{"compound": "4H-carborundum", "system": "relaxed from P63mc", "observed": "bulk modulus = 220 GPa (4H, 300 K)", "method": "Vashishta (force field)", "bulk modulus [GPa]": 231}
{"compound": "TaSnS2Te2", "space_group": "Imm2", "method": "SevenNet-l3i5 (machine-learned potential)", "remark": "doubtful: it relaxed to a cell whose proportions differ from the given one's by over 8%", "bulk modulus [GPa]": 8}